DFT results

Task: estimate the DFT (r2SCAN) result for PdPtF6 in R-3 (-0.5% uniaxial strain along [0001]) (remark: doubtful).
Answer: shortest F–neighbor distance in the first coordination shell 1.970 angstrom

Task: estimate the PET-OMAD-S (machine-learned potential) result for HfMo3Nb2 in P4/mmm.
Answer: K_0 176 GPa

Task: estimate the vdW-DF3-opt1 result for AuBr2Cl2K2 in Cmmm (under biaxial strain of -1.5% in the (001) plane, other dimensions fixed).
Answer: DOS within ~0.2 eV of E_F 0.388 states/eV per atom, energy relative to the unstrained structure 2.087 meV/atom and average in-plane normal stress (+ tensile, − compressive) -0.762 GPa

Task: estimate the hybrid DFT (HSE06) result for Al4HfTi in F-43m.
Answer: DOS within ~0.2 eV of E_F 0.209 states/eV per atom, shear modulus (VRH average) 101.6 GPa, polycrystalline Young's modulus (Hill) 239.0 GPa, elastic modulus C11 270.5 GPa, elastic modulus C12 49.36 GPa and elastic modulus C44 95.95 GPa

Task: estimate the vdW-DF3-opt2 result for Ag6CuIn4Ni in Cm.
Answer: atomic volume 17.7 A^3/atom

Task: estimate the r2SCAN+D3(BJ)-ATM result for F6GeKLi in P312 (remark: without LO-TO splitting).
Answer: highest-frequency Γ mode without LO–TO splitting 614 cm⁻¹

Q: What does DFT (r2SCAN) give for Br4CsGeRb in I4mm?
A: The hole effective mass m_h* harmonically averaged over directions is 0.163 m_0.

Task: estimate the DFT-PBEsol result for AuCu4Zr in F-43m ((111) plane strained biaxially by +0.8%).
Answer: DOS within ~0.2 eV of E_F 0.560 states/eV per atom, energy relative to the unstrained structure 1.677 meV/atom and average in-plane normal stress (+ tensile, − compressive) 2.376 GPa

Task: estimate the DFT-PBEsol result for BaLaTe2 in R-3m (remark: without LO-TO splitting).
Answer: highest-frequency Γ mode without LO–TO splitting 141 cm⁻¹

Q: What does DFT-PBEsol give for Cu2InTa2 in I4/mmm?
A: The ρλ figure of merit for c-axis transport is 10.62 10⁻¹⁶ Ω m².

Task: estimate the DFT (r2SCAN) result for Mo3Ni2 in C2/m.
Answer: enthalpy of formation 0.01 eV/atom

Task: estimate the DFT-PBEsol result for AlCdGaSe3Te in P1.
Answer: hole effective mass m_h* harmonically averaged over directions 0.317 m_0

Q: What does SevenNet-0 (machine-learned potential) give for Cs3OI in Pm-3m (remark: without LO-TO splitting)?
A: The highest-frequency Γ mode without LO–TO splitting is 95 cm⁻¹.

Q: What does HSEsol give for Br2CdO2PbSr in Cm?
A: The K_0 is 42 GPa.

Task: estimate the SOGGA11 result for CdHg4STe4 in Imm2 (remark: doubtful: the gap is so narrow that the bands may be inverted).
Answer: hole effective mass m_h* harmonically averaged over directions 0.092 m_0

Q: What does HSE06+BSE give for B-type O3Y2 (+2.25% strain applied along the [100] axis)?
A: The E_b^exc of the direct-exciton ground state is 0.601 eV and the 589 nm refractive index with excitonic contributions included is 2.074.
In the lab, unstrained O3Y2 (B-type, C2/m) shows a refractive index of 1.97 (at 589 nm, only one index listed).